Calculated properties

Calculations on polar o-phase ZrO$_2$ (Pca2_1) doped with Y on 6.25% of cation sites, with 1.56% of the O sites vacant for charge compensation and a further 1.56% vacant uncompensated (fully relaxed, one Zr$_{30}$Y$_2$O$_{62}$ SQS, uniform switching through the tetragonal P4_2/nmc structure) with r2SCAN+rVV10 yield a mean displacement of the anion sublattice relative to the cation sublattice of 0.538 angstrom and a path-averaged dynamical charge of the anion of -1.97 e.
Calculations on the gas-phase dissociative ionization e⁻ + GaH3(OMe2) → GaH2(OMe2)⁺ + H + 2 e⁻ with r2SCAN-D4//ωB97X-D3(BJ) (remark: not checked against measurements) yield a thermochemical threshold at 0 K of 9.02 eV.
With r2SCAN+rVV10, we obtain for atomic N adsorbed on bare α-MoO$_3$(010) (coverage of 0.77 × 10¹⁴ cm⁻²) (remark: at best metastable, as a reacted form is lower in r2SCAN+rVV10; a bond of the surface opens) an E$_{def}$(surface) of 2.24 eV, a ΔE$_{int}$ of the deformed adsorbate and slab of -4.38 eV, a nonlocal vdW term of the adsorption energy of -0.10 eV, a ΔE$_{ZPE}$ on adsorption of 0.10 eV and a highest harmonic wavenumber of the adsorbate of 1253 cm⁻¹.
With r2SCAN-D4/SMD//B3LYP-D4 with 12 explicit outer waters, we obtain for the aqueous equilibrium C10H13N2O8³⁻ ⇌ C10H12N2O8⁴⁻ + H⁺ (ligand, in any protonation state: ethylenediaminetetraacetate) (remark: the method's mean absolute error on like measurements is 2.0 log units) a pK_a at 25 °C of 17.4.
Calculations on In–O bond cleavage in In(OH)$_2$(H$_2$O)-OIn(OH)$_2$(H$_2$O) (In$_2$O$_3$ cluster model) by acetic acid in aqueous solution (plus 3 explicit H2O, etchant conc. 1 M, route beginning with attachment of the incoming group to the metal) with LC-ωPBE-D3(BJ)/SMD//B3LYP-D4 (remark: this method missed its lab check; includes the metal's uptake of water; the metal may hold too few waters; forms with a further bridge, which can be much lower, were left out) yield a ΔG of the reactant complex vs. separated reactants (25 °C) of -54.4 kJ mol⁻¹, a Gibbs free energy of the first transition state (In-O bond formation) relative to the separated reactants at 25 °C of -43.3 kJ mol⁻¹, a ΔG of the intermediate vs. separated reactants (bond intact, new ligand other than H2O on the metal, 25 °C) of -65.2 kJ mol⁻¹, a Gibbs energy of the second transition state relative to the separated reactants (In-O forms and In-O breaks, 25 °C) of -32.8 kJ/mol and a Gibbs energy ΔG of the post-reactive complex relative to the reactants at infinite separation (25 °C) of -43.6 kJ mol⁻¹.
Calculations on H loss from adsorbed N$_2$H$_4$ to give NH$_2$NH* and H* on β-Mo$_2$N(001) with Mo/N termination with rev-vdW-DF2 (remark: this method missed its lab check) yield a barrier height from the adsorbed reactant to the transition state of 0.57 eV and an apparent activation energy relative to the gas-phase reactant of -1.24 eV.
Calculations on a P interstitial (P$_\text{i}$) in GaP (charge +1, Cs symmetry, atom: the defect's P, with 2 P and 1 Ga as neighbours) with r²SCAN (remark: further local modes may be missing) yield a highest local vibrational mode (LVM) frequency with only this atom allowed to move of 371 cm⁻¹, a single-atom vibrational frequency along the axis of intermediate stiffness with all other atoms frozen of 368 cm⁻¹ and an Einstein wavenumber along the softest principal axis (all other atoms fixed) of 276 cm⁻¹.
Calculations on Re replacing Si (Re$_\text{Si}$) in α-N$_4$Si$_3$ (P31c) (at the 6c position, 4 × N at ⟨d⟩ = 1.74 Å) with HSE yield a shortest Re–N bond length, q = +2 of 1.84 angstrom, an off-center displacement of Re (charge state +2) of 0.15 angstrom, a shortest Re–N bond length, q = +1 of 1.87 angstrom, an off-center displacement of Re (charge state +1) of 0.24 angstrom, a shortest Re–N bond length, q = 0 of 1.89 angstrom and an off-center displacement of Re (charge state 0) of 0.35 angstrom.
Calculations on the reaction CH3CH2CH* → CH3CH2C* + H* on Si-terminated PtSi(011) (axes b < a < c) with harmonic transition-state theory on r2SCAN+rVV10//rev-vdW-DF2 (remark: the same calculation in rev-vdW-DF2 missed its lab check on barriers) yield a log10 of the forward rate constant in s⁻¹ at 200 °C of -2.8, a log10 of the forward rate constant in s⁻¹ at 300 °C of 0.0 and a log10 of the forward rate constant in s⁻¹ at 400 °C of 2.0.
With optB88-vdW//rev-vdW-DF2, we obtain for the reaction CHCHC* → CCHC* + H* on Rh(111) precovered with 4.0 C per nm² (1.01 nm² cell) (remark: the same calculation in rev-vdW-DF2 missed its lab check on clean surfaces' barriers; the layer rearranges into a higher form than its reference, and a lower one may exist) a barrier height from the adsorbed reactant to the transition state of 0.84 eV, an activation barrier for the back reaction starting from separately adsorbed products of 0.46 eV and a coverage-induced shift of the transition-state energy from its clean-surface value, both relative to the gas phase of 0.58 eV.
With r²SCAN, we obtain for an O atom (bonded to 2 In and 1 Zn; to 2 In and 2 Zn without the defect; 1.64 Å from the defect) at interstitial H (charge -1; as a hydroxyl; nearest metals In at 2.6 Å, In at 2.8 Å, Zn at 2.8 Å, In at 2.9 Å and Zn at 3.0 Å) in a-In–Ga–Zn–O with cation ratio In:Ga:Zn = 4:2:3 (remark: such values missed their lab check; a learned potential made the glass; it may ionize in a larger cell; metals trap two of the electrons, and in HSE06 such forms are almost never as stable as charge +1) a ¹⁷O QCC (C_Q) of -3.35 MHz and a η (EFG) of 0.62.
Calculations on Mn substituting for Al at the Σ5 (310)[001] symmetric tilt grain boundary in CsCl-type RuAl (1.18 solute atoms per nm²) with LDA + Landauer transport (remark: the same calculation in r2SCAN missed its lab check on pure metals' clean boundaries; what a magnetic solute adds depends strongly on the functional; may not be converged) yield an increase in resistance-area product over the clean boundary of -0.020 fΩ m², an ASR (area-specific resistance) of 2.20 fΩ m², an average probability of electron reflection of 74.3 % and an area-normalised Landauer conductance, G/A of 0.3373 ×10¹⁵ S/m².
Calculations on the gas-phase reaction SiCl3N(C(CH3)(NCH(CH3)2))(CH(CH3)2) → SiCl3N(C(CH3)(NCH(CH3)2))(CHCH3) + CH3 with optB88-vdW//PBE0-D3(BJ) (remark: not checked against measurements) yield a ΔH$_r$(T = 298 K) of 291.9 kJ mol⁻¹.
With r2SCAN+rVV10 on rev-vdW-DF2 geometries, we obtain for one Ru atom on free-standing monolayer 1H-TaS2 with two S vacancies, one in each face and as close as they can be (remark: not checked against measurements; noisy, as this method makes the sheet falsely magnetic) a permeation barrier across the sheet, referenced to the landing site of 2.19 eV.
With transition-state theory on optB88-vdW//r2SCAN+rVV10, we obtain for the reaction [C5HF6O2]* + MoCl5 → Cl* + [C5HF6O2]MoCl4 at a full inhibitor layer of hexafluoroacetylacetone (enol) (bound by Hhfac + OH* → C5HO2F6* + H2O; 2.7 per nm²), less one molecule per cell, on amorphous Al$_2$O$_3$ with 7.2 OH/nm² (1.11 nm² supercell, gas pressure 10 Pa) (remark: not checked against measurements; from a constrained structure, not a true saddle; one patch of a glass that a learned potential made; the slab has a lower form; the true top may be higher; with estimated vibrations) a base-10 logarithm of the unimolecular rate constant from the adsorbed state in s⁻¹ at 400 °C of 2.8.
Calculations on TeO$_2$⁻(g) → TeO⁻(g) + O(g) with ωB97M-V//ωB97X-D3(BJ) (remark: not checked against measurements; unsure, as CCSD(T) disagrees) yield a ΔE$_{diss}$(0 K) of 4.14 eV.
With DD-PBE0, we obtain for a-InGaZnO$_4$ (cooled at 270 K/ps) with interstitial Cl (at a site where it rests at charge -1 as a chloride ion, with Cl bonded to Zn at 2.47 Å, Zn at 2.52 Å, Ga at 2.53 Å, Fermi level at the conduction band minimum, against ½Cl2) (remark: a learned potential made the glass; not checked against measurements; one site in one model) a formation energy at charge -1 of -0.95 eV.
With ωB97M-V/SMD//B3LYP-D4, we obtain for the aqueous cleavage of the Si-O bond of Si(NHSiH3)(OSiH3)(OH)-OSiH3 (a cluster model of silicon oxynitride) by acid hydrolysis with H3O⁺ (3 further explicit waters, etchant at 1 mol/L, associative path) (remark: this method missed its lab check; in ωB97M-V/SMD it lies below a neighboring minimum, so is no barrier from that side) a relative Gibbs energy of TS2 (hydrogen transfer, 25 °C, separated reactants as zero) of 41.0 kJ mol⁻¹.
With rev-vdW-DF2, we obtain for a parallel-stacked MoS$_2$/WS$_2$/MoS$_2$ sandwich structure (AbA BcB AbA) (bottom-up stacking notation, uppercase anions, strained into a commensurate 1×1 cell) (remark: not checked against measurements) a Δz between the facing atomic planes of layers 1 and 2 (bottom layer = 1) of 3.038 angstrom and a Δz between the facing atomic planes of layers 2 and 3 (bottom layer = 1) of 3.038 angstrom.
Calculations on the surface dissociation step AlF$_3$* + * → AlF$_2$* + F* on Al/Ni-terminated NiAl(110) with rev-vdW-DF2 (remark: this method puts whole depositions too far uphill) yield a reaction energy for separately adsorbed reactants and products of 0.70 eV.
Calculations on the gas-phase ion-pair formation e⁻ + InMe(tBu) → InMe⁻ + tBu⁺ + e⁻ with ωB97M-V//ωB97X-D3(BJ) (remark: not checked against measurements) yield a thermochemical threshold at 0 K of 7.16 eV.
With rev-vdW-DF2//r2SCAN+rVV10, we obtain for the reaction ZrCl* + F* + HCl(g) → ZrCl2* + HF(g) at a top Zr atom (originally bonded to 6 F) on ZrF$_4$ (β polymorph), (100) surface (surface unit cell of 1.54 nm²) (remark: not checked against measurements) a ligand-uptake reaction energy of 0.38 eV.
Calculations on a Li–vacancy defect pair (Li$_\text{Zn}$–Va$_\text{Zn}$) in OZn (in the energetically most favorable arrangement on its migration route) with r²SCAN (remark: the pair may not be bound; a rival form or path lies close; not checked against measurements) yield a min eig(P$_{ij}$), elastic dipole tensor, q = -3, E$_F$ − E$_{VBM}$ = 0 (positive for expansion) of -2.1 eV, an intermediate principal double-force moment of the defect (elastic dipole, positive = expansive), charge -3, Fermi level at the top of the valence band of -2.0 eV and a largest principal elastic dipole component, q = -3, Fermi level referenced to and set at the VBM (positive sign for lattice dilation) of -1.7 eV.
With HSE06-D3(BJ)//r2SCAN+rVV10, we obtain for the etch step (*O)3Si(OH) + HF(g) + HF(g) → (*O)2SiF(OH) + *OH + HF(g) (HF breaking the Si-O back bond, with a second HF as the proton's relay) on a-SiO$_2$ slab carrying 1.4 free OH per nm² of surface (Si site, reactant r(Si-O) = 1.62, 1.64, 1.64, 1.66 Å, rupture of the 1.66 Å bond, A$_{cell}$ = 1.45 nm²) (remark: not checked against measurements; one patch of a glass that a learned potential made; one site of one small amorphous model; the surface is metastable, as it has a lower form) a combined adsorption energy E$_{ads}$ of both molecules in the pre-reaction complex (negative if favourable) of -1.22 eV and an E(separated products) − E(separated reactants) at the best site found of -2.21 eV.